First-principles data

Formula & Space group & System & Method & Result \\
\hline
BiSbTe3 & R3m & sheet, 1 layer & PET-OMAD-S+D3(BJ) (machine-learned potential) & formation energy -0.02 eV per atom \\
La$_{2}$Rh$_{3}$AuGa$_{4}$ & P$\bar{4}$m2 & neutral Ga-site vacancy (V$_{\mathrm{Ga}}$) (site 1 of 3), 30-atom simulation cell, with respect to the elemental phases & PET-OMat-S (machine-learned potential) & formation energy 1.55 eV \\